Computed values

| Crystal | Symmetry | System | Theory | Remark | Result | measured |
|---|---|---|---|---|---|---|
| Ta3W2Mo3 | R-3m | Sc substituting for Ta, 1 in 12 | PBEsol | - | substitution energy E_sub 1.18 eV | - |
| Sn2Ge3S2Se3 | No. 8 | (010) facet, 5.9 Å thick film | PBEsol | - | ionization potential 4.63 eV | - |
| TiCo2Sn | No. 123 | (110) facet, 8.7 Å thick film | LDA | doubtful: it includes the strain energy of another functional's geometry | surface energy γ 1.37 J/m^2 | - |
| TiCoAgAl | P4mm | (110) surface, 12.1 Å film | r2SCAN | - | density of electronic states g(E) within roughly 0.2 eV on either side of the Fermi level 0.695 states/eV per atom | - |
| YHfN2 | R-3m | (11-20) surface, 6.5 Å film | MVS | - | electron work function 3.15 eV | - |
| Tl2CdGeSe4 | No. 121 | (001) facet, 13.4 Å thick film | PBEsol | - | calculated energy band gap 0.00 eV | bulk Tl2CdGeSe4 (tetragonal, I-42m): band gap 1.71 eV |
| ordered GaSe0.75S0.25 | No. 187 | neutral point defect v(Se) (site 3 of 3), 48-atom host supercell | HSE06+D3(BJ) | - | calculated largest spacing between adjacent energy levels near the Fermi level 1.071 eV; calculated energy gap between occupied and unoccupied states 1.071 eV | - |
| VNbO4 | No. 88 | (001) facet, 12.6 Å thick film | r2SCAN | - | average distance from each atom to its closest neighbor 1.899 Å; film thickness (nucleus to nucleus) 12.45 Å; closest atom–atom distance 1.869 Å | - |